When 1L-In2S3 (α-In2Se3 type) (uniform polarization reversal at fixed lattice, starting with the fourfold metal below and sixfold above, s is the path length over all atoms) is calculated with r²SCAN+rVV10 (remark: not checked against measurements), the electrostatic potential jump across the slab at s = 0.39 Å, top minus bottom vacuum is -1.60 V, the electrostatic potential jump across the slab at s = 0.83 Å, top minus bottom vacuum is -1.45 V, the electrostatic potential jump across the slab at s = 1.35 Å, top minus bottom vacuum is -1.14 V, the electrostatic potential jump across the slab at s = 1.73 Å, top minus bottom vacuum is -0.79 V, the electrostatic potential jump across the slab at s = 2.15 Å, top minus bottom vacuum is -0.38 V and the electrostatic potential jump across the slab at s = 2.63 Å, top minus bottom vacuum is 0.16 V.